How well do first-principles methods describe CuSeO3 (Pbca)?

Formation energy: measured: -431.5 kJ/mol, or -0.8944 eV/atom (formation enthalpy, orthorhombic, 298 K) | calculated: r2SCAN -0.789 eV/atom; r2SCAN+U -0.882 eV/atom